At the PBEsol level, the Ni-Fe compound Ni$_{2}$Fe$_{3}$ in Immm, No. 71 shows a polycrystalline longitudinal sound velocity of 5.922 km s⁻¹, an aggregate shear-wave velocity V$_{S}$ of 3.167 km s⁻¹ and a Debye characteristic temperature from elastic data of 475.6 K.
At the PBEsol level, TaNbCo in Fmmm shows a polycrystalline longitudinal sound velocity of 5.209 km s⁻¹, an aggregate shear-wave velocity V$_{S}$ of 2.518 km s⁻¹ and a Debye characteristic temperature from elastic data of 341.2 K.
At the MACE-MPA-0 (machine-learned potential) level, the manganese cobalt selenide MnCo$_{3}$Se$_{4}$ in P$\bar{4}$3m, No. 215 shows a polycrystalline longitudinal sound velocity of 3.434 km s⁻¹, an aggregate shear-wave velocity V$_{S}$ of 1.866 km s⁻¹ and a Debye characteristic temperature from elastic data of 232.0 K.
According to HISS, ordered La$_{2}$Al$_{2}$Se$_{0.5}$S$_{0.5}$ in C2/m, No. 12 has a polycrystalline longitudinal sound velocity of 5.293 km s⁻¹, an aggregate shear-wave velocity V$_{S}$ of 3.211 km s⁻¹ and a Debye characteristic temperature from elastic data of 356.1 K.
At the MACE-MPA-0 (machine-learned potential) level, the magnesium cobalt silicide Mg$_{3}$Co$_{4}$Si$_{4}$ in I$\bar{4}$3m, No. 217 shows a polycrystalline longitudinal sound velocity of 6.303 km s⁻¹, an aggregate shear-wave velocity V$_{S}$ of 2.875 km s⁻¹ and a Debye characteristic temperature from elastic data of 392.0 K.
According to PET-OMAD-S (machine-learned potential), RhAl3 in Pm-3n has a polycrystalline longitudinal sound velocity of 6.762 km s⁻¹, an aggregate shear-wave velocity V$_{S}$ of 3.905 km s⁻¹ and a Debye characteristic temperature from elastic data of 530.2 K.
According to r²SCAN, ordered GaP$_{0.6}$As$_{0.4}$ in Imm2, No. 44 has a polycrystalline longitudinal sound velocity of 5.768 km s⁻¹, an aggregate shear-wave velocity V$_{S}$ of 3.412 km s⁻¹ and a Debye characteristic temperature from elastic data of 406.7 K.
At the PBEsol level, Mn10PbSi in C2/m (remark: doubtful) shows a polycrystalline longitudinal sound velocity of 5.979 km s⁻¹, an aggregate shear-wave velocity V$_{S}$ of 3.240 km s⁻¹ and a Debye characteristic temperature from elastic data of 473.2 K.
According to r²SCAN, SrCd2C3N6 in C2/m has a polycrystalline longitudinal sound velocity of 5.171 km s⁻¹, an aggregate shear-wave velocity V$_{S}$ of 2.201 km s⁻¹ and a Debye characteristic temperature from elastic data of 304.4 K.
According to PET-MAD-S 1.6 (machine-learned potential), the platinum aluminum silicide PtAlSi in F$\bar{4}$3m, No. 216 has a polycrystalline longitudinal sound velocity of 5.037 km s⁻¹, an aggregate shear-wave velocity V$_{S}$ of 2.320 km s⁻¹ and a Debye characteristic temperature from elastic data of 306.4 K.
According to PBEsol, orthorhombic BaScAgTeSe2 in Cmc2_1, No. 36 has a polycrystalline longitudinal sound velocity of 3.668 km s⁻¹, an aggregate shear-wave velocity V$_{S}$ of 2.058 km s⁻¹ and a Debye characteristic temperature from elastic data of 230.3 K.
At the PBEsol level, ordered Mg$_{0.5}$Cd$_{0.5}$Sc$_{4}$Zr in I4/mmm, No. 139 shows a polycrystalline longitudinal sound velocity of 5.119 km s⁻¹, an aggregate shear-wave velocity V$_{S}$ of 2.861 km s⁻¹ and a Debye characteristic temperature from elastic data of 335.0 K.
According to PBEsol, In3AlSb2As2 in Pmm2 has a polycrystalline longitudinal sound velocity of 3.971 km s⁻¹, an aggregate shear-wave velocity V$_{S}$ of 2.151 km s⁻¹ and a Debye characteristic temperature from elastic data of 230.4 K.
According to PET-MAD-S 1.6 (machine-learned potential), MgTiF$_{6}$ (magnesium hexafluorotitanate) in Fm$\bar{3}$m, No. 225 has a polycrystalline longitudinal sound velocity of 7.160 km s⁻¹, an aggregate shear-wave velocity V$_{S}$ of 4.008 km s⁻¹ and a Debye characteristic temperature from elastic data of 548.3 K.
At the HSE06 level, ordered InTa$_{0.5}$Nb$_{0.5}$O$_{4}$ in P2, No. 3 shows a polycrystalline longitudinal sound velocity of 6.300 km s⁻¹, an aggregate shear-wave velocity V$_{S}$ of 3.192 km s⁻¹ and a Debye characteristic temperature from elastic data of 464.8 K.
At the MACE-MPA-0 (machine-learned potential) level, Rb3SeO4H in P-43m shows a polycrystalline longitudinal sound velocity of 3.820 km s⁻¹, an aggregate shear-wave velocity V$_{S}$ of 2.029 km s⁻¹ and a Debye characteristic temperature from elastic data of 239.1 K.